Simulation summary

gaseous ScBr | r²SCAN-D4//PBE0-D3(BJ) (remark: a ground state's spin is unsure) | energy of the triplet above the singlet -8.8 kJ/mol
gaseous RuOF2 | ωB97M-V//PBE0-D3(BJ) (remark: a ground state's spin is unsure) | energy of the triplet relative to the singlet 15.3 kJ/mol
gaseous NiH(CH2CHCH2) | r²SCAN-D4//ωB97X-D3(BJ) | ΔE(singlet → triplet) 45.0 kJ/mol
gaseous NiH(NH2)Cl2 | ωB97M-V//ωB97X-V (remark: spin-contaminated; a species has a lower, rearranged form) | ΔE(singlet → triplet) 11.8 kJ/mol
gaseous [VMe4]2 | ωB97M-V//PBE0-D3(BJ) (remark: spin-contaminated; a ground state's spin is unsure) | energy of the triplet above the singlet 0.0 kJ/mol